formula, symmetry, functional, lattice constant a [Å], lattice constant c [Å], density [g/cm³], mean distance to the nearest neighbour [Å], shortest distance between two atoms [Å]
ZnSiSb2, "R3m, #160", PBE, 4.337, 21.07, 4.891, 2.612, 2.569